DFT results

compound, space group, case, theory, remark, result, lab value
Zr2Pd9Ge, "P4/mmm, No. 123", "scandium-on-zirconium substitution (Sc_Zr), on 1 of 4 sublattice sites", HSE12s, "doubtful: the average over energy may be far from the value at the Fermi level itself, and can even change the other way", DOS near E_F (about ±0.4 eV) 0.149 states/eV per atom, -
Mo2SeS3, "Pm, No. 6", "two-dimensional crystal, 2-layer-thick film", HSE06+D3, doubtful, ionisation energy 6.21 eV, -
ZrNiCuAl, "F-43m, No. 216", "gold-on-copper substitution (Au_Cu), on 1 of 8 sublattice sites", rev-vdW-DF2, doubtful: it includes the strain energy of another functional's geometry, substitution energy -0.01 eV, -
Rb2AgBiCl6, "I4/m, No. 87", -, hybrid DFT (HSE06), -, calculated electronic band gap 3.26 eV, -
TiAuZnGa, "P-1, No. 2", -, DFT (LDA), -, mean atomic volume 14.9 Å3/atom, -
Y4SnPTe2, "P2/m, No. 10", "iodine-on-tellurium substitution (I_Te) (site 1 of 2), on 1 of 8 sublattice sites", hybrid DFT (HSE06), -, DOS near E_F (about ±0.4 eV) 0.291 states/eV per atom, -
orthorhombic YPdAl (001), -, 15.3 Å slab, HSE03, -, work function 3.22 eV, -
Mg2STe (11-20), "R3m, No. 160", 10.6 Å slab, r2SCAN+D4+SOC, -, ionisation energy 5.66 eV, -
CuMnTe2, "P-4m2, No. 115", "neutral copper-on-manganese antisite defect (Cu_Mn), 32-atom host supercell, chemical potentials taken from the elemental phases", optPBE-vdW, doubtful: it includes the strain energy of another functional's geometry, formation energy 0.22 eV, -
YVOSe2, "C2/m, No. 12", -, DFT (r2SCAN), -, lattice parameter along the a axis 11.60 Å; b-axis lattice constant 3.681 Å; lattice parameter c 8.470 Å, -
Co2Pt4CuAl, Cm, "(010) surface, 4.1 Å film", EAM (force field), -, surface energy per unit area 2.54 J m-2, -
B2 CoFe, -, -, r2SCAN+SOC, -, DOS near E_F (about ±0.4 eV) 0.429 states/eV per atom; maximum atom-resolved spin moment 3.044 μB; magnitude of the largest atomic orbital magnetic moment 0.061 μB, "ordered moment 2.9 μB (for Fe, ordered alloy, neutron diffraction and magnetometer)"
BaMgGa3, I-4m2, "(100) surface, 6.8 Å film", HISS, doubtful: it includes the strain energy of another functional's geometry, surface energy per unit area 0.89 J m-2, -
CsAgTeCl6 (11-20), "P312, No. 149", 6.9 Å slab, DFT (PBEsol), -, calculated electronic band gap 2.16 eV, -
MgTiGa2, "P4/mmm, No. 123", "neutral titanium-site vacancy (V_Ti), 32-atom host supercell, chemical potentials taken from the elemental phases", r2SCAN+SOC, -, formation energy 1.23 eV, -
Pd3S (100), "Cmcm, No. 63", 3.7 Å slab, DFT (PBEsol), -, surface energy per unit area 1.62 J m-2, -
TiRu3Al2, P4/mmm, "neutral Ru vacancy (next to 8 Al), 24-atom cell, from the pure elements", DFT (r2SCAN), -, formation energy 1.62 eV, -
NbAlCo2, "I-4m2, No. 119", -, DFT (r2SCAN), -, DOS near E_F (about ±0.4 eV) 0.726 states/eV per atom; formation energy referenced to the I4/mmm phases of NbAl3 and NbCo3 40.18 meV per atom, -
AsO2, -, "Se substituting for O (site 1 of 3) in a sheet, 1 in 16", optPBE-vdW, doubtful: it includes the strain energy of another functional's geometry, substitution energy 1.77 eV, -
In2Ga2Se3Te, Pm, "neutral Se vacancy (site 2 of 6), 32-atom cell", LC-ωPBE+SOC, -, calculated widest band gap in the vicinity of the Fermi level 4.441 eV; calculated electronic gap between occupied and empty levels 4.441 eV, -
MnFeAlB2, C2/m, -, SevenNet-l3i5 (machine-learned potential), -, mean atomic volume 9.1 Å3/atom, -
BaMgBiF (100), "P4/nmm, No. 129", 13.9 Å slab, r2SCAN+D3(BJ)-ATM, -, ionisation energy 3.34 eV, -
B-type Sc2O3, "C2/m, No. 12", "lanthanum-on-scandium substitution (La_Sc) (site 3 of 3), on 1 of 12 sublattice sites", hybrid DFT (HSE06), -, substitution energy 1.89 eV, -
Fe2Co3Ni2 (11-20), "R3m, No. 160", 4.9 Å slab, DFT (r2SCAN), -, average nearest-neighbor distance 2.352 Å; film thickness (nucleus to nucleus) 3.942 Å; min. internuclear distance 2.307 Å, -